| formula | symmetry | method | compression modulus [GPa] |
|---|---|---|---|
| Ag<sub>2</sub>Sr<sub>2</sub>Ba | #127 | DFT-r2SCAN | 23 |
| cobalt aluminum fluoride (CoAlF6) | P-1 | r2SCAN+U | 42 |
| Ca2MnTaO6 | P21/m | r2SCAN+U | 159 |
| C15 Ir<sub>2</sub>Ca | - | DFT-r2SCAN | 181 |